Formula & Case & Method & Remark & Initial-state Al 2p binding-energy shift caused by the defect (one atom 2.5 Å from the defect's centre) [eV] & Initial-state O 1s binding-energy shift caused by the defect (one atom 2.5 Å from the defect's centre) [eV] & Initial-state O 1s binding-energy shift caused by the defect (one atom 2.8 Å from the defect's centre) [eV] & Initial-state Al 2p binding-energy shift caused by the defect (one atom 3.0 Å from the defect's centre) [eV] & Initial-state O 1s binding-energy shift caused by the defect (one atom 3.2 Å from the defect's centre) [eV] & Initial-state O 1s binding-energy shift caused by the defect (one atom 3.3 Å from the defect's centre, the 3rd highest in value of 3 sorts there) [eV] \\
\hline
amorphous InGaZn4O7 with an amorphous Al2O3 overlayer & O vacancy with added H (charge +3; 3.7 Å into the amorphous Al2O3 from the interface; nearest its centre are H at 0.0 Å, O at 1.0 Å and O at 1.7 Å) in a stack & PBEsol on HSE06 geometries & atoms' shifts narrowly missed their lab check; one small model of the interface; includes a wider rearrangement of the stack; atoms move off their sites; the passivant doesn't stay bonded at the defect; a lower structure may be missing & 0.66 & 0.54 & 0.60 & 0.70 & 0.36 & 0.58 \\